Computed values

amorphous InGaZnO$_{4}$ (a-InGaZnO$_{4}$), O atom (bonded to 1 In, 1 Ga and 2 Zn; 3.96 Å from the defect) at an O vacancy holding one H (charge +1; as H on metal; the missing O was bonded to 1 In, 1 Ga and 2 Zn; nearest metals Zn at 2.1 Å, Ga at 2.1 Å, In at 2.1 Å, Zn at 2.3 Å and Zn at 3.3 Å) by r2SCAN meta-GGA (remark: such values missed their lab check; a learned potential made the glass) -> oxygen-17 quadrupolar coupling C_Q -2.41 MHz, electric-field-gradient (EFG) asymmetry η 0.76